SrVF6 (space group P-1) by r2SCAN+U => magnetic moment 0.12 Bohr magnetons per atom
Sr2MnRh4Ge3 (space group P-4m2) by DFT-r2SCAN => Ge 4p PDOS per atom integrated over occupied states 3.0, occupied Ge 4p band centre relative to E$_F$ -3.44 eV
Y-Mg-Cu compound Y$_3$Mg$_2$Cu$_3$ (space group P6$_3$/mcm, No. 193) by DFT-r2SCAN => Drude plasma frequency 2.60 eV, v$_F$,rms 2.85 ×10⁵ m/s, λ × ρ$_0$ 22.4 ×10⁻¹⁶ Ω m², minimum plasma energy ħω_p 2.44 eV, maximum Drude plasma frequency 2.89 eV, figure of merit ρλ along the optimal transport axis 17.8 ×10⁻¹⁶ Ω m²
Ce-Mg-Zn compound CeMgZn$_2$ (space group Fm-3m, No. 225) by DFT-r2SCAN => Re(ε) at 633 nm -8.8, ε″(633 nm) 16
Mg6CuAg (space group I4/mmm) by DFT-r2SCAN => N_3d(E$_F$) of Cu in states/(eV·Cu atom) 0.046, N_4d(E$_F$) of Ag in states/(eV·Ag atom) 0.023
C32H30Cu2N6O6 (space group P-1) by r2SCAN+rVV10 => shear modulus G 7.1 GPa, Young's modulus 18.2 GPa, Poisson ratio 0.28, ρ 1.66 g cm⁻³, B 12.2 GPa, universal anisotropic index 6.7
Sn(SeO3)2 (space group R3) by r2SCAN+rVV10 shifted to the HSE06 gap => n$_o$(589 nm) 1.98, refractive index n$_c$ at 589 nm 1.79
Nd$_2$CoS$_2$O$_{14}$Te$_2$ (space group P-1, No. 2) by r2SCAN+U => shear modulus G 22.0 GPa, Young's modulus 56.8 GPa, Poisson ratio 0.29, ρ 4.85 g cm⁻³, B 37.8 GPa, universal anisotropic index 3.8